Calculated properties

wurtzite ZnO with yttrium substituted on 12.5% of cation sites and a compensating cation-vacancy concentration of 6.25% of cation sites, zero external stress, single Zn₃₉Y₆O₄₈ SQS cell, concerted ferroelectric switching via layered hexagonal geometry
functional: HSE06 on r2SCAN+rVV10 geometries
remark: includes an atom's hop to another site
calculated band-gap energy (at the transition state): 2.82 eV

polar orthorhombic (Pca21) HfO2 with Sc on 6.25% of the cation sites and compensating vacancies on 1.56% of the O sites, clamped to the polar phase's (111) plane at -3% biaxial strain, in its own lowest orientation, one quasi-random Hf30Sc2O63 cell
functional: LDA
remark: not checked against measurements
calculated band-gap energy (counting any defect levels): 3.38 eV

Hf₀.₅Zr₀.₅O₂ (polar orthorhombic, No. 29) doped with Y and Ta on 6.25% and 6.25% of the cation sites respectively, (001) epitaxial film, biaxial strain of +2%, alloy modelled by one Hf₁₄Zr₁₄Y₂Ta₂O₆₄ SQS, spatially uniform switching where the spacer layers turn polar and the polar layers turn into spacers
functional: HSE06 on r2SCAN+rVV10 geometries
calculated band-gap energy (at the transition state): 5.43 eV

6-layer WS₂ in the AbA–BcB–CaC–AbA–BcB–AbA stacking order (bottom to top), stacking notation starts at the bottom, capitals mark anions
functional: HSE06 on r2SCAN+rVV10 geometries
remark: not checked against measurements
calculated band-gap energy: 1.57 eV

ZrO₂ (polar orthorhombic, No. 29) doped with Sc and W on 6.25% and 3.12% of the cation sites respectively, unstressed, one Zr₂₉Sc₂WO₆₄ SQS, uniform polarization inversion, polar → tetragonal → reversed polar
functional: HSE06 on r2SCAN+rVV10 geometries
calculated band-gap energy (at the transition state): 4.28 eV

bilayer of MoSiGeN4 (N-Si-N-Mo-N-Ge-N from the bottom) in AbBcBbA BaAcAaB stacking, stacking notation starts at the bottom, capitals mark anions
functional: HSE06 on r2SCAN+rVV10 geometries
remark: not checked against measurements
calculated band-gap energy: 1.28 eV

ZrO₂ (polar orthorhombic, No. 29) doped with Ba and Ta on 6.25% and 12.5% of the cation sites respectively, fully relaxed at zero stress, one Zr₂₆Ta₄Ba₂O₆₄ special quasirandom structure, uniform switching path that exchanges the polar and spacer layers
functional: HSE06 on r2SCAN+rVV10 geometries
calculated band-gap energy (at the transition state): 4.85 eV

P21/c-phase HfO₂ with 12.5% of the cation sites taken by V and 6.25% of the anion sites taken by N, fully relaxed, single Hf₂₈V₄O₆₀N₄ SQS
functional: HSE06
remark: not checked against measurements
calculated band-gap energy (counting any defect levels): 3.60 eV

polar Pca2₁ Hf₀.₅Zr₀.₅O₂ containing Mg on 6.25% of cation sites together with compensating O-site vacancies on 3.12% of O sites, (111)-oriented film at 0% biaxial strain, single Hf₁₅Zr₁₅Mg₂O₆₂ special quasirandom structure
functional: HSE06 on r2SCAN+rVV10 geometries
remark: not checked against measurements
calculated band-gap energy (counting any defect levels): 5.38 eV

bilayer of GaSe-type GaInS2 (S-Ga-In-S from the bottom) on PtSe2 in AbC BccB stacking, anion positions in capital letters, lowest plane first, strained to remove the lattice mismatch
functional: r2SCAN+rVV10
remark: not checked against measurements
calculated band-gap energy: 1.52 eV

HfO₂ with the monoclinic P21/c structure, Sc acceptors on 12.5% of the cation sublattice, O-site vacancies (3.12%) providing charge compensation, epitaxial constraint: polar phase (001), biaxial strain 0%, orientation of lowest energy for this phase, 1 SQS, Hf₂₈Sc₄O₆₂
functional: r2SCAN
remark: not checked against measurements
calculated band-gap energy (counting any defect levels): 4.06 eV

polar Pca2₁ HfO₂ containing Lu on 6.25% of cation sites together with compensating O-site vacancies on 1.56% of O sites, film orientation (111), biaxial strain -2%, one Hf₃₀Lu₂O₆₃ SQS, switching path: uniform, via tetragonal
functional: HSE06 on r2SCAN+rVV10 geometries
calculated band-gap energy (at the transition state): 5.52 eV

layered hexagonal (held flat) AlN with Zr on 6.25% of the cation sites and compensating vacancies on 2.08% of the cation sites, clamped to the wurtzite phase's (0001) plane at +1% biaxial strain, one quasi-random Al44Zr3N48 cell
functional: HSE06 on r2SCAN+rVV10 geometries
remark: this method missed its lab check
calculated band-gap energy (counting any defect levels): 3.63 eV

polar orthorhombic (Pca21) Hf0.5Zr0.5O2 with Tb on 6.25% of the cation sites and compensating vacancies on 1.56% of the O sites, stress-free, one quasi-random Hf15Zr15Tb2O63 cell, lowest unconstrained path found for polarization reversal in 32 formula units
functional: HSE06 on r2SCAN+rVV10 geometries
remark: 4f levels left out
calculated band-gap energy (at the transition state): 5.29 eV

(Li, Ta)-codoped w-GaN with Li on 12.5% and Ta on 12.5% of cation sites, zero external stress, single Ga₃₆Li₆Ta₆N₄₈ SQS cell, concerted ferroelectric switching via layered hexagonal geometry
functional: HSE06 on r2SCAN+rVV10 geometries
calculated band-gap energy (at the transition state): 1.56 eV

tetragonal (P42/nmc) Hf₀.₅Zr₀.₅O₂ co-doped with 9.38 at.% Al and 9.38 at.% V (cation basis), fully relaxed, single Hf₁₃Zr₁₃Al₃V₃O₆₄ SQS
functional: HSE06
remark: not checked against measurements; the tetragonal cell is distorted, and is tetragonal only on average
calculated band-gap energy (counting any defect levels): 3.78 eV

layered hexagonal (held flat) GaN with Be on 16.7% of the cation sites and Ti on 16.7% of the cation sites, stress-free, one quasi-random Ga32Be8Ti8N48 cell
functional: PBEsol
remark: the same calculation in HSE06 missed its lab check
calculated band-gap energy (counting any defect levels): 0.81 eV

bilayer of WSiGeN4 (N-Si-N-W-N-Ge-N from the bottom) on MoSi2N4 in AbBcBbA BaAcAaB stacking, anion positions in capital letters, lowest plane first, strained to remove the lattice mismatch
functional: HSE06 on r2SCAN+rVV10 geometries
remark: not checked against measurements
calculated band-gap energy: 1.81 eV

Lu-doped antipolar orthorhombic Pbca ZrO₂ with 6.25% Lu on the cation sites and 1.56% charge-compensating O vacancies on the O sites, epitaxial constraint: polar phase (111), biaxial strain 0%, orientation of lowest energy for this phase, 1 SQS, Zr₃₀Lu₂O₆₃
functional: r2SCAN
remark: not checked against measurements
calculated band-gap energy (counting any defect levels): 3.89 eV

6-layer MoS₂ stacked AbA BcB AbA BcB CaC BcB from bottom to top, stacking notation starts at the bottom, capitals mark anions
functional: HSE06 on r2SCAN+rVV10 geometries
remark: not checked against measurements
calculated band-gap energy: 1.47 eV

polar orthorhombic (Pca21) Hf0.5Zr0.5O2 with Mg on 6.25% of the cation sites and W on 6.25% of the cation sites, stress-free, one quasi-random Hf14Zr14Mg2W2O64 cell, uniform polarization reversal with the polar and spacer layers swapping roles
functional: HSE06 on r2SCAN+rVV10 geometries
remark: another path to the same state is lower
calculated band-gap energy (at the transition state): 4.32 eV

(Ca, Sn)-codoped w-GaN with Ca on 4.17% and Sn on 4.17% of cation sites, zero stress, one Ga₄₄Ca₂Sn₂N₄₈ SQS supercell, best unconstrained minimum-energy path found for switching 48 f.u.
functional: HSE06 on r2SCAN+rVV10 geometries
calculated band-gap energy (at the transition state): 2.72 eV

layered hexagonal phase of AlN with hafnium on 6.25% of the cation sites and a compensating cation-vacancy concentration of 2.08% of those sites, constrained to stay flat, in-plane lattice fixed to that of wurtzite (0001) at -3% biaxial strain, one Al₄₄Hf₃N₄₈ special quasirandom structure
functional: PBEsol
remark: the same calculation in HSE06 missed its lab check
calculated band-gap energy (counting any defect levels): 2.74 eV

rock salt ZnO with Mn on 4.17% of the cation sites, stress-free, one quasi-random Zn46Mn2O48 cell
functional: HSE06 on r2SCAN+rVV10 geometries
remark: this method missed its lab check
calculated band-gap energy (counting any defect levels): 1.63 eV

monoclinic P21/c Hf₀.₅Zr₀.₅O₂ co-doped with Mg (6.25%) and Nb (12.5%) on the cation sublattice, fully relaxed, single Hf₁₃Zr₁₃Nb₄Mg₂O₆₄ SQS
functional: HSE06
remark: not checked against measurements
calculated band-gap energy (counting any defect levels): 4.64 eV

a (110) superlattice of perovskite BaTiO3 and BaSnO3, 2 and 2 cation planes in turn, stress-free, space group Pma2
functional: HSE06 on r2SCAN+rVV10 geometries
remark: not checked against measurements
calculated band-gap energy: 3.91 eV

layered hexagonal (held flat) Al0.67Sc0.33N with C on 4.17% of the anion sites and O on 4.17% of the anion sites, stress-free, one quasi-random Al32Sc16C2N44O2 cell
functional: LDA
remark: the same calculation in HSE06 missed its lab check
calculated band-gap energy (counting any defect levels): 1.01 eV

polar Pca2₁ ZrO₂ containing Ga on 6.25% of cation sites together with compensating O-site vacancies on 1.56% of O sites, (111)-oriented film at +2% biaxial strain, single Zr₃₀Ga₂O₆₃ special quasirandom structure, lowest unconstrained polarization-switching path found for 32 formula units
functional: HSE06 on r2SCAN+rVV10 geometries
remark: the saddle is unconfirmed
calculated band-gap energy (at the transition state): 5.26 eV

Pca2₁ HfO₂ with an uncompensated oxygen-vacancy concentration of 3.12% of the O sublattice, (111) film strained +2% biaxially, Hf₃₂O₆₂ model cell, uniform switching in which each polar layer turns spacer and each spacer turns polar
functional: HSE06 on r2SCAN+rVV10 geometries
remark: another path to the same state is lower
calculated band-gap energy (at the transition state): 2.34 eV

α-In₂Se₃-type GaInSeTe₂ monolayer, atomic planes Te/Ga/Se/In/Te from bottom to top, relaxed from a polar start, tetrahedral metal below and octahedral metal above
functional: PBEsol with spin-orbit coupling
remark: not checked against measurements
calculated band-gap energy: 0.15 eV

Pca2₁ HfO₂ with 6.25% Al on cation sites and 3.12% H on anion sites, fully relaxed at zero stress, one Hf₃₀Al₂O₆₂H₂ special quasirandom structure, uniform switching path that exchanges the polar and spacer layers
functional: HSE06 on r2SCAN+rVV10 geometries
remark: another path to the same state is lower
calculated band-gap energy (at the transition state): 6.11 eV

SrHfO₃ in the perovskite structure with 1 Na and 1 F substituting for Sr and O, respectively, per 8 f.u., configuration: lowest-energy found, stress: none, space group: Pm
functional: DD-PBE0 on r2SCAN+rVV10 geometries
remark: not checked against measurements
calculated band-gap energy: 6.46 eV